anatase-phase TiO2, coherent (001) epilayer on CaRuO3 substrate, SG I41/amd by GGA-PBEsol (remark: not checked against measurements) => strain energy relative to the stress-free cell 6.3 meV per formula unit, mean in-plane stress (positive if tensile) 2.9 GPa, imposed biaxial strain (positive if tensile) 1.03 %
rutile TiO2 supercell (8 formula units) containing 1 oxygen vacancy and 2 Al substituting for Ti, lowest-energy configuration found, (001) film under +1% biaxial strain, space group Cm by DFT-LDA (remark: not checked against measurements) => strain energy relative to the stress-free cell 6.0 meV per formula unit, mean in-plane stress (positive if tensile) 3.1 GPa
rutile TiO2 with 2 La for Ti and 1 O vacancy in 8 formula units, lowest arrangement found, (110) film at 0% biaxial strain, space group P1 by DFT-LDA (remark: not checked against measurements; the rutile cell is partly reconstructed; for one orientation of the dopants) => strain energy relative to the stress-free cell 0.0 meV per formula unit, mean in-plane stress (positive if tensile) 0.0 GPa
perovskite BaSnO3, (001) film at -3% biaxial strain, space group I4/mcm by DFT-LDA (remark: not checked against measurements) => strain energy relative to the stress-free cell 121.7 meV per formula unit, mean in-plane stress (positive if tensile) -9.9 GPa
anatase-phase TiO2, I41/amd film in (001) orientation, strained -1% along both in-plane directions by GGA-PBEsol (remark: not checked against measurements) => strain energy relative to the stress-free cell 6.0 meV per formula unit, mean in-plane stress (positive if tensile) -2.7 GPa
Ca-substituted perovskite SrTiO3 (4 Ca on Sr sites per 8 formula units), one quasi-random cell, (001) film clamped to the lattice of SrMoO3, space group Pm by DFT-LDA (remark: not checked against measurements; the perovskite cell's tilts and polarity may come from its cation order; for one orientation of the dopants) => strain energy relative to the stress-free cell 47.1 meV per formula unit
perovskite-phase GdScO3, P21/m film in (001) orientation, strained -2% along both in-plane directions by GGA-PBEsol (remark: not checked against measurements) => strain energy relative to the stress-free cell 47.6 meV per formula unit, mean in-plane stress (positive if tensile) -6.2 GPa
perovskite LaScO3, (001) film at -1% biaxial strain, space group P21/m by DFT-LDA (remark: not checked against measurements) => strain energy relative to the stress-free cell 11.4 meV per formula unit, mean in-plane stress (positive if tensile) -3.1 GPa
rutile phase of TiO2, (110) film strained 50% of the way to the lattice of SnO2, space group Ima2 by GGA-PBEsol (remark: not checked against measurements; its symmetry isn't settled) => strain energy relative to the stress-free cell 88.8 meV per formula unit, mean in-plane stress (positive if tensile) 11.4 GPa, strain imposed on the film's plane through the basal lattice constant (positive if tensile) 1.91 %, strain imposed on the film's plane through lattice constant c (positive if tensile) 4.63 %
perovskite-phase LaAlO3, C2/c film in (110) orientation, strained +2% along both in-plane directions by DFT-LDA (remark: not checked against measurements) => strain energy relative to the stress-free cell 52.1 meV per formula unit, mean in-plane stress (positive if tensile) 8.0 GPa
rutile TiO2 with 1 Ti replaced by Si in a supercell of 8 formula units, monoclinic Cm structure, constrained to the IrO2 lattice in the (110) film plane by r²SCAN+rVV10 (remark: not checked against measurements; for one orientation of the dopants) => strain energy relative to the stress-free cell 201.3 meV per formula unit, mean in-plane stress (positive if tensile) 11.1 GPa, strain imposed on the film's plane through the basal lattice constant (positive if tensile) -1.44 %, strain imposed on the film's plane through lattice constant c (positive if tensile) 8.20 %
perovskite CaZrO3, (001) film at -3% biaxial strain, space group P21/m by GGA-PBEsol (remark: not checked against measurements) => strain energy relative to the stress-free cell 115.3 meV per formula unit, mean in-plane stress (positive if tensile) -10.0 GPa
RP-type layered perovskite Ca3Hf2O7, (001) film at -2% biaxial strain, space group Cmc21 by GGA-PBEsol (remark: not checked against measurements) => strain energy relative to the stress-free cell 145.1 meV per formula unit, mean in-plane stress (positive if tensile) -5.9 GPa
anatase cell of 8 TiO2 units with 1 of its titanium atoms replaced by zirconium, epitaxial (001) film, -2% in-plane biaxial strain, P2 symmetry by GGA-PBEsol (remark: not checked against measurements; its symmetry isn't settled) => strain energy relative to the stress-free cell 24.0 meV per formula unit, mean in-plane stress (positive if tensile) -5.4 GPa
(Al + Ta)-doped rutile TiO2 (8-f.u. cell, Ti sites substituted with 1 Al and 1 Ta), lowest-energy configuration found, (110) film under -2% biaxial strain, space group Cm by DFT-LDA (remark: not checked against measurements; for one orientation of the dopants) => strain energy relative to the stress-free cell 47.7 meV per formula unit, mean in-plane stress (positive if tensile) -13.0 GPa
RP-type layered perovskite Sr2TiO4, I4/mmm film in (001) orientation, strained -2% along both in-plane directions by DFT-LDA (remark: not checked against measurements) => strain energy relative to the stress-free cell 74.8 meV per formula unit, mean in-plane stress (positive if tensile) -6.9 GPa